Crystal	Symmetry	Theory	m<sub>e</sub>* [mₑ]
Zn<sub>2</sub>MnI<sub>6</sub>	P-31m, No. 162	HLE17	1.20